DFT results

With r2SCAN+rVV10, we obtain for Y5CuTe4 (I4/m) a density ρ of 6.03 g/cm³, a ΔE vs. competing phases of 33 meV/atom, a cohesive energy E<sub>c</sub> of 4.89 eV atom⁻¹ and a DOS(E<sub>F</sub>) of 0.32 per eV per atom. With r2SCANh, we obtain for monoclinic Cu8 La7 O16 Rh1 (C2/m) a density ρ of 5.59 g/cm³ and a ΔE vs. competing phases of 60 meV/atom. Calculations on rhombohedral Cr3 Fe2 O12 (R-3) with r2SCAN+U+rVV10 yield a density ρ of 3.09 g/cm³. With optB86b-vdW, we obtain for Ba2N (R-3m) a density ρ of 4.74 g/cm³, a ΔE vs. competing phases of -17 meV/atom and a DOS(E<sub>F</sub>) of 0.77 per eV per atom.